* WTeO6 (No. 148): r²SCAN elastic constant C11 200 GPa, elastic constant C12 -60.6 GPa, elastic constant C13 65.4 GPa, elastic constant C33 285 GPa, elastic constant C44 152 GPa, elastic constant C14 -68.1 GPa
* Sc4GeN3 (No. 194): r²SCAN elastic constant C11 328 GPa, elastic constant C12 83.9 GPa, elastic constant C13 77.7 GPa, elastic constant C33 323 GPa, elastic constant C44 116 GPa
* Zr2GeSiTe2 (No. 115): r2SCAN+rVV10 elastic constant C11 187 GPa, elastic constant C12 41.2 GPa, elastic constant C13 32.7 GPa, elastic constant C33 35.1 GPa, elastic constant C44 38.8 GPa, elastic constant C66 86.5 GPa
* Zn6Zr5Hf (No. 65): r²SCAN elastic constant C11 205 GPa, elastic constant C12 46.6 GPa, elastic constant C13 97.5 GPa, elastic constant C22 205 GPa, elastic constant C23 97.8 GPa, elastic constant C33 155 GPa
* AgK2PS4 (No. 2): r2SCAN+rVV10 elastic constant C44 7.7 GPa, elastic constant C55 9.4 GPa, elastic constant C66 12.8 GPa, elastic constant C14 0.4 GPa, elastic constant C15 -2.6 GPa, elastic constant C16 3.5 GPa
* FeSbS (P21/c): r²SCAN elastic constant C11 271 GPa, elastic constant C12 56.9 GPa, elastic constant C13 56.3 GPa, elastic constant C22 298 GPa, elastic constant C23 44.1 GPa, elastic constant C33 277 GPa
* Ti4Sn2N (I4/mmm): r²SCAN elastic constant C11 187 GPa, elastic constant C12 137 GPa, elastic constant C13 48.4 GPa, elastic constant C33 271 GPa, elastic constant C44 25.8 GPa, elastic constant C66 42.8 GPa
* Na4ZnP6O18·6H2O (P-1): r²SCAN elastic constant C11 58.9 GPa, elastic constant C12 18.8 GPa, elastic constant C13 18.0 GPa, elastic constant C22 66.8 GPa, elastic constant C23 21.1 GPa, elastic constant C33 56.2 GPa